DFT results

Ir₃PbSn₂ (R32, rhombohedral); r²SCAN; mean atomic volume 20 Å³/atom
AlIr₇ (Fm3̄m, cubic); HSE06 (remark: doubtful: it includes the strain energy of another functional's geometry); heat of formation -0.3 eV atom⁻¹